According to BEEF-vdW, the (100) surface of RuRhCo in I4mm (9.2 Å film) has an electronic density of states near the Fermi level (within about 0.2 eV) of 1.421 states/eV per atom, a near-EF spin polarization of -7.06 % and a highest spin magnetic moment among all atomic sites of 1.727 μB.
According to vdW-DF-cx, a neutral missing Al atom (13-fold site) in RuGa₂Al₆ in P31m (27 atoms per supercell, pure elements as reference) (remark: doubtful: it includes the strain energy of another functional's geometry) has an energy of formation of 0.74 eV.